Simulation summary

Compound  Symmetry  Case  Method  Remark  Isotropic ²⁷Al hyperfine coupling a [MHz]  Axial ²⁷Al hyperfine coupling b (A∥ = a + 2b) [MHz]
wurtzite AlN  P6$_{3}$mc  Ga-on-Al substitution complexed with a C-on-N substitution (Ga$_{Al}$–C$_{N}$), charge 0, spin 1/2, about C1 symmetry, nucleus: Al with 3 N at 1.87 to 1.89 Å and 1 C at 2.04 Å, 2.04 Å from the atom with the most spin  r2SCAN on HSE06 geometries  the isotropic part lacks core polarization  53.6  17.7